First-principles data

HSE06 predicts that the Zn$_2$SrCs$_2$S$_4$ (010) surface [C2/m, No. 12] (6.1 Å slab) has an IP of 4.07 eV.

rVV10 predicts that Cl substituting for Te (site 3 of 3) in Mo4S2Se3Te3 [P1] (1 in 6) (remark: doubtful: it relaxed to a cell whose proportions differ from the given one's by over 8%) has an energy of substitution of -0.14 eV.

r2SCAN0 gives Sb substituting for P in GaAl5PAs5 [Pmm2] (1 in 4) a calculated largest spacing between adjacent energy levels near the Fermi level of 2.825 eV and a calculated energy gap between occupied and unoccupied states of 2.825 eV.

r2SCAN+rVV10 predicts that a neutral Cu interstitial in BaSr2CrF8 [P-1] (36-atom cell) has a total spin magnetic moment of the cell of 11 μB and a max. atomic spin moment m$_s$ of 3.249 μB.